SnSi3 (P-4m2)
functional: revPBE
remark: doubtful: it includes the strain energy of another functional's geometry
mixing enthalpy (reference states: Sn and Si, both in space group Fd-3m): 123.1 meV per atom